Simulation summary

With r2SCAN+rVV10, we obtain for the reaction N-H* + Hf(NMe2)4 → N-Hf(NMe2)3* + HNMe2 (Hf(NMe2)4 = tetrakis(dimethylamido)hafnium) at a full inhibitor layer of benzoic acid (bound by PhCOOH + NH2* → C7H5O2* + NH3; 4.3 per nm²), less one molecule per cell, on amorphous Si3N4, surface groups: 4.3 NH2/nm² + 4.3 NH/nm² (1.16 nm² periodic slab model) (remark: one patch of a glass that a learned potential made; the slab has a lower form) a Bader charge of the reacting H atom at the transition state of 0.48 e and a Bader charge of the reacting Hf atom at the transition state of 2.52 e.